When a F atom occupying an O lattice site in theta-aluminum oxide (on the O site with 3 Al neighbours at a mean 1.79 Å, net spin 0 μB at charge +1 and 1 μB at charge 0, in a metastable form at charge +1) is calculated with r2SCAN + one-dimensional multiphonon theory with HSE06 coupling (remark: one charge is never the lowest (negative U); from an extrapolated curve; other routes probably dominate; such values missed their lab check badly, and real capture can be far faster), the electron trapping cross-section at 300 K, direct multiphonon mechanism, trap charge +1 before capture is 1.2e-17 cm².
We ran rev-vdW-DF2 on AlH3(N(CH3)3) adsorbed on Al/Co-terminated CoAl(110) precovered with 14.3 Al per nm² (0.91 nm² cell) (remark: this method missed its lab check on clean surfaces) and found that its binding energy to the surface (negative if bound) is -1.72 eV.